Simulation summary

Fe4 Ge1, slab model of the (110) surface, about 9 Å thick, with Co for the outermost Fe
functional: r2SCAN
net magnetic moment: 1.92 μB per atom

Hf2TiCrN4 (I-4m2), (100) surface, 6.6 Å film
functional: r2SCAN
net magnetic moment: 0.46 μB per atom

Cl6 Cs2 Mn1 Tl1 (Fm-3m)
functional: HSE06
net magnetic moment: 0.40 μB per atom

CsCl-type uranium arsenide, (110) face, 12.2 Å film
functional: LDA
net magnetic moment: 1.24 μB per atom

CoAg3Cu2 (P3m1), (11-20) surface, 5.4 Å film
functional: BEEF-vdW
net magnetic moment: 0.29 μB per atom

F8 Fe2 Hf1 (I-42m), (110) face, 3.5 Å film
functional: r2SCAN+rVV10
remark: doubtful: the cell isn't fully relaxed
net magnetic moment: 0.73 μB per atom

La1 O1 Se2 V1 (C2/m), (010) face, 5.8 Å film
functional: PBEsol
net magnetic moment: 0.27 μB per atom

Co2Ni3 (I4/mmm)
functional: PBEsol
net magnetic moment: 1.06 μB per atom

Ru2CoAg (P3m1), (11-20) surface, 6.7 Å film
functional: r2SCAN
net magnetic moment: 0.69 μB per atom

Fe3 In1 Sn2 (Cmmm)
functional: r2SCAN+rVV10
remark: not the ground state
net magnetic moment: 1.11 μB per atom

Er2 Mg1 (I4/mmm)
functional: r2SCAN
net magnetic moment: 2.27 μB per atom

DyAgSn (P63mc), (10-10) surface, 4.1 Å film
functional: LDA+U+SOC
net magnetic moment: 1.75 μB per atom

Ni3 Pt2 (I4/mmm), (110) face, 5.7 Å film
functional: PBEsol
net magnetic moment: 0.55 μB per atom

Al1 Co3 Sc2 (P6_3/mmc), (10-10) face, 8.7 Å film
functional: HSE06
remark: doubtful
net magnetic moment: 0.68 μB per atom

F6 Na1 Re1 (Fm-3m), (110) face, 8.9 Å film
functional: HSE06
net magnetic moment: 0.25 μB per atom

Fe1 Si1 Ta1 (Pnma), (100) face, 9.2 Å film
functional: r2SCAN
net magnetic moment: 0.63 μB per atom

Co1 Mo1 Nb2 (P4/mmm)
functional: PBEsol
net magnetic moment: 0.00 μB per atom

Cu3 Ni7 (C2/m)
functional: HSE06
net magnetic moment: 0.58 μB per atom
observed: Cu0.3Ni0.7 (alloy): saturation moment per atom = 0.17 μB (150 K, 23.4 nm thick film, at 4.5 kOe, polarized neutron reflectometry)

Fe4 Ni7 Pd1 (Cmmm)
functional: r2SCAN
net magnetic moment: 1.42 μB per atom

Co1 Fe2 Ni1 Pt2 (P4mm), (110) face, 3.7 Å film
functional: PBEsol
net magnetic moment: 1.61 μB per atom

Bi1 Gd1 O2 S1 (Cm)
functional: HSE06
net magnetic moment: 1.40 μB per atom

Fe1 Mn2 Ni3 Pd2 (P2/m)
functional: r2SCAN+rVV10
remark: not the ground state
net magnetic moment: 1.73 μB per atom

Co1 Pt2 (I4/mmm), (110) face, 7.6 Å film
functional: HSE06
net magnetic moment: 1.00 μB per atom

CuTa2O6 (copper(II) tantalate) (P-1), (001) face, 5.9 Å film
functional: r2SCAN+D3(BJ)-ATM
remark: not the ground state
net magnetic moment: 0.11 μB per atom

Mn1 Te8 Ti1 (P422)
functional: WC
net magnetic moment: 0.19 μB per atom

Mn1 Ni1 S1 Te1 (R3m), free-standing 2D crystal, 2 layers
functional: rVV10
net magnetic moment: 0.85 μB per atom

Fe1 Ga1 Mn1 Ni1 (F-43m), (110) face, 4.0 Å film
functional: PBEsol
net magnetic moment: 1.60 μB per atom

MnRhCoSi (F-43m)
functional: r2SCAN
net magnetic moment: 1.25 μB per atom

Co3 Fe2 Ni2 (C2/m), (100) face, 7.7 Å film
functional: r2SCAN
net magnetic moment: 1.86 μB per atom

Co3 Rh1 (Pm-3m), (311) face, 6.5 Å film
functional: BLYP
net magnetic moment: 1.56 μB per atom

RhNiCu2 (R-3m), (11-20) surface, 5.1 Å film
functional: r2SCAN
net magnetic moment: 0.41 μB per atom

Al2 Fe1 Rh3 (P4/mmm)
functional: r2SCAN
net magnetic moment: 0.73 μB per atom